compound  space group  system  functional  remark  result
monoclinic SnC5Si2  #8  -  GFN1-xTB (tight binding)  doubtful: it relaxed to a cell whose proportions differ from the given one's by over 8%  volume 10.6 Å³/atom
ZrTiBi2Br2  -  2D sheet  PBE  -  mean distance to the nearest neighbour 2.760 Å; height between the outermost atoms 4.313 Å; lattice constant a 3.352 Å; lattice constant b 6.836 Å; mean distance from the Bi site to its 3 nearest neighbours 3.028 Å